Compound & Space group & System & Method & V/N [Å³/atom] \\
\hline
Ge3Si5C5Sn3 & R3m & - & PET-OMat-S (machine-learned potential) & 17 \\
ScPb2NbO6 & Amm2 & -0.5% biaxial strain in the (001) plane & DFT (PBEsol) & 14 \\
InSbO$_2$Se$_2$ & Cmmm & - & DFT (PBE) & 20 \\
Al$_2$YLaO$_6$ & I$\bar{4}$2m & - & DFT (r2SCAN) & 11 \\
Nb$_4$SiCN$_2$ & C2/m & +1.5% equibiaxial strain in (001) & SevenNet-0 (machine-learned potential) & 13 \\
HfSrI$_2$ & P$\bar{3}$m1 & - & SevenNet-l3i5 (machine-learned potential) & 30 \\
Mo$_2$WN$_3$ & Cm & - & PET-MAD-S 1.6 (machine-learned potential) & 10 \\
ScGe$_2$InTe$_5$ & P3m1 & - & rev-vdW-DF2 & 29 \\